Computed values

crystal, symmetry, case, method, remark, result
Mn substituting for Ru at the Σ3 (112)[1-10] symmetric tilt grain boundary in CsCl-type RuAl, -, 2.29 solute atoms per nm², r²SCAN + Landauer transport, this method missed its lab check on pure metals' clean boundaries; what a magnetic solute adds depends strongly on the functional; may not be converged, "RA_doped − RA_clean 0.337 fΩ m²; area-specific resistance 0.992 fΩ m²; R̄ 57.6 %; area-normalised Landauer conductance, G/A 0.5803 ×10¹⁵ S/m²"
5-layer stack of WS2 in AbA BcB AbA BcB CaC stacking, -, "sites lettered from the bottom, anions in capitals", r²SCAN+rVV10, not checked against measurements, interlayer binding energy E_b per interface 22.31 meV/Å^2
isolated neutral Be–Mn diatomic system, -, "lowest electronic state found, relative to the separate atoms", scalar-relativistic MP2, not checked against measurements, E_int at R = 0.35 Å 616.4 eV; E_int at R = 0.4 Å 437.8 eV; E_int at R = 0.45 Å 321.9 eV; E_int at R = 0.5 Å 242.5 eV; E_int at R = 0.6 Å 141.1 eV; E_int at R = 0.7 Å 81.76 eV
gas-phase abstraction Rh(Me-amd)(CO)2 + H → Rh(CH3NC(CH2)NCH3)(CO)2 + H2, -, "Me-amd: N,N'-dimethylacetamidinate", transition-state theory with Eckart tunneling on ωB97M-V//ωB97X-D3(BJ), not checked against measurements, log10 of the per-collision reaction probability at 100 °C in the high-pressure limit -7.1; log10 of the per-collision reaction probability at 200 °C in the high-pressure limit -6.3; log10 of the per-collision reaction probability at 300 °C in the high-pressure limit -5.7; log10 of the per-collision reaction probability at 400 °C in the high-pressure limit -5.3
MnP-type iridium monosilicide, Pnma, "r2SCAN structure, axes b < a < c", LAK + Boltzmann transport with a constant mean free path, not checked against measurements; the lattice has imaginary phonons at 295 K in one or more functionals, "transverse orbital magnetoresistance ratio averaged over three axes for field times mean free path of 100 T nm 0.79 %; transverse orbital magnetoresistance ratio averaged over three axes for field times mean free path of 1000 T nm 26 %; orbital magnetoresistance with field parallel to current (average of three axes, B times mean free path = 100 T nm) 0.23 %; orbital magnetoresistance with field parallel to current (average of three axes, B times mean free path = 1000 T nm) 8.7 %"
*CHOH → *COH + *H on NbSi2(10-12) (Si-terminated), -, -, harmonic transition-state theory on RPBE//rev-vdW-DF2, -, "common logarithm of the rate constant of the back reaction in s⁻¹ per site, at 300 °C and unit coverages 7.0"
Si42C10O64 model of amorphous silicon oxycarbide containing 9 at.% carbon and no hydrogen, -, "reaction Si-C + HF → Si-F + H-C of one molecule with one Si-C bond, at one 1.98 Å bond picked for a low product, with the attacked Si bonded to 3 O and 1 C, and the leaving C to 4 Si at angles of 108°, 108° and 120° to the bond, before the molecule comes", r²SCAN+rVV10, the glass is a bond-switching model, Bader charge on Si at the site of attack 3.09 e; Bader effective charge of the departing C atom -2.77 e
amorphous Ga-Zn oxide (Ga:Zn = 1:1), -, "Zn atom (neighbours O at 1.90, 1.91, 2.05 and 2.07 Å; nearest metal Ga at 2.81 Å; 2.26 Å from the defect) at an O vacancy (charge +1; the missing O was bonded to 1 Ga and 2 Zn; nearest metals Ga at 1.6 Å, Zn at 1.8 Å, Zn at 2.3 Å, Ga at 3.1 Å and Ga at 3.5 Å)", HSE06 on r²SCAN geometries, not checked against measurements; a learned potential made the glass; the isotropic part lacks core polarization; this form is never the stable one in HSE06, isotropic ⁶⁷Zn hyperfine coupling constant -9.2 MHz; smallest-magnitude principal value of the ⁶⁷Zn hyperfine tensor -8.2 MHz; ⁶⁷Zn hyperfine coupling A_yy (intermediate-magnitude principal value) -9.0 MHz; ⁶⁷Zn HFC tensor principal value of greatest magnitude -10.6 MHz